Simulation summary

Task: estimate the r²SCAN+D3(BJ) result for the (100) surface plane of tetragonal CaMgPt₂Al intermetallic (I-4m2) (10.2 Å film) (remark: doubtful: it includes the strain energy of another functional's geometry).
Answer: specific surface energy 1.4 J/m2

Task: estimate the r²SCAN+rVV10 result for the (110) surface plane of tetragonal VCo₄Al₅ intermetallic (P4/mmm) (7.9 Å film).
Answer: specific surface energy 2.6 J/m2

Q: What does PET-OMat-S (machine-learned potential) give for the (100) surface plane of tetragonal Rh₃Cu intermetallic (I4/mmm) (3.7 Å film)?
A: The specific surface energy is 2.1 J/m2.

Q: What does PBEsol give for the (001) surface plane of monoclinic AgCuAl intermetallic (P2₁/m) (8.2 Å film)?
A: The specific surface energy is 1.5 J/m2.

Task: estimate the optPBE-vdW result for the (100) surface of Ni6GeTe2 (I4mm) (7.4 Å film) (remark: doubtful: it includes the strain energy of another functional's geometry).
Answer: specific surface energy 1.1 J/m2

Q: What does SevenNet-l3i5 (machine-learned potential) give for the (100) surface plane of orthorhombic ZrNiGe (zirconium nickel germanide) (Pnma) (13.0 Å film)?
A: The specific surface energy is 1.7 J/m2.

Task: estimate the HSE06 result for the (110) surface plane of tetragonal NbMo₄Cr intermetallic (P4/mmm) (8.8 Å film) (remark: doubtful: it includes the strain energy of another functional's geometry).
Answer: specific surface energy 3.1 J/m2

Task: estimate the HISS+SOC result for the (10-10) surface plane of rhombohedral InBiSe₂ (indium bismuth selenide) (R-3m) (11.0 Å film) (remark: doubtful: it includes the strain energy of another functional's geometry).
Answer: specific surface energy 0.3 J/m2

Task: estimate the r2SCAN result for the (110) surface plane of cubic Mg₂NiAg intermetallic (Fm-3m) (11.1 Å film).
Answer: specific surface energy 1.1 J/m2

Task: estimate the HSE06 result for the (0001) surface of Ag2Al3 (R-3m) (10.8 Å film) (remark: doubtful: it includes the strain energy of another functional's geometry).
Answer: specific surface energy 1.1 J/m2

Q: What does mBEEF give for the (001) surface of ScMnGe (I4/mmm) (13.4 Å film) (remark: doubtful: it includes the strain energy of another functional's geometry)?
A: The specific surface energy is 0.9 J/m2.

Task: estimate the HSE06 result for the (010) surface plane of orthorhombic Cd₂HgSSe₂ (Cmc2₁) (11.0 Å film).
Answer: specific surface energy 0.2 J/m2

Q: What does LDA give for the (11-20) surface plane of rhombohedral CsClF₆ (R-3) (11.8 Å film)?
A: The specific surface energy is 0.2 J/m2.

Task: estimate the MACE-MPA-0 (machine-learned potential) result for the (100) surface plane of orthorhombic NaFeF₃ (sodium iron fluoride) (Pnma) (8.5 Å film).
Answer: specific surface energy 0.5 J/m2

Task: estimate the MACE-MPA-0 (machine-learned potential) result for the (010) surface plane of orthorhombic RuAl₂ intermetallic (Fddd) (10.0 Å film).
Answer: specific surface energy 2.0 J/m2

Q: What does optB88-vdW give for the (100) surface plane of tetragonal SrPd₂InSi (strontium palladium indium silicide) (P4/nmm) (4.3 Å film)?
A: The specific surface energy is 0.9 J/m2.

Task: estimate the optB88-vdW result for the (010) surface of Mo2C (Pnnm) (10.4 Å film) (remark: doubtful: it includes the strain energy of another functional's geometry).
Answer: specific surface energy 3.2 J/m2

Task: estimate the HISS result for the (100) surface plane of orthorhombic InMnF₃ (indium manganese fluoride) (Ama2) (8.1 Å film) (remark: not the ground state; doubtful: it includes the strain energy of another functional's geometry).
Answer: specific surface energy 0.2 J/m2

Task: estimate the HSE06 result for the (100) surface of SrAc2S2H4 (I4/mmm) (4.2 Å film).
Answer: specific surface energy 0.7 J/m2

Task: estimate the r2SCAN result for the (10-11) surface of Ba4Au3 (R-3m) (9.4 Å film).
Answer: specific surface energy 0.5 J/m2

Task: estimate the r²SCAN+D4 result for the (100) surface of LuInO3 (Pnma) (11.4 Å film).
Answer: specific surface energy 1.6 J/m2

Q: What does r2SCAN give for the (11-20) surface of Nb4AlSiC2 (P-6m2) (4.7 Å film)?
A: The specific surface energy is 2.5 J/m2.

Q: What does r2SCAN give for the (100) surface plane of triclinic TaW intermetallic (P-1) (10.5 Å film)?
A: The specific surface energy is 3.4 J/m2.

Q: What does rev-vdW-DF2 give for the (001) surface plane of monoclinic Ta₃Mo intermetallic (P2₁/m) (11.0 Å film) (remark: doubtful: it includes the strain energy of another functional's geometry)?
A: The specific surface energy is 3.1 J/m2.

Q: What does PBEsol give for the (010) surface plane of orthorhombic ordered Ta₀.₅Nb₀.₅W₃ (Imm2) (4.5 Å film)?
A: The specific surface energy is 3.3 J/m2.

Q: What does MACE-MPA-0 (machine-learned potential) give for the (100) surface plane of monoclinic ordered AgAlS₀.₅Se₁.₅ (C2) (16.3 Å film)?
A: The specific surface energy is 0.6 J/m2.

Task: estimate the WC result for the (010) surface of MgLa2ZrO6 (P21/c) (11.5 Å film) (remark: doubtful: it includes the strain energy of another functional's geometry).
Answer: specific surface energy 1.3 J/m2

Task: estimate the GAM result for the (0001) surface plane of trigonal La₂Pd₆B (lanthanum palladium boride) (P-3m1) (15.9 Å film) (remark: doubtful: it includes the strain energy of another functional's geometry).
Answer: specific surface energy 0.8 J/m2

Q: What does MEAM (force field) give for the (100) surface plane of monoclinic PtNi₂ intermetallic (C2/m) (3.9 Å film)?
A: The specific surface energy is 2.1 J/m2.

Task: estimate the optB86b-vdW result for the (101) surface plane of tetragonal Ca₂ScPd₃ intermetallic (P4/mmm) (9.6 Å film) (remark: doubtful: it includes the strain energy of another functional's geometry).
Answer: specific surface energy 1.4 J/m2

Task: estimate the vdW-DF-C09 result for the (11-20) surface of Mg2PdAl (P63/mmc) (10.9 Å film) (remark: doubtful: it includes the strain energy of another functional's geometry).
Answer: specific surface energy 1.4 J/m2

Task: estimate the PBEsol result for the (010) surface plane of monoclinic Ba₃Al₂Ge₄ (barium aluminum germanide) (C2/m) (6.5 Å film).
Answer: specific surface energy 0.8 J/m2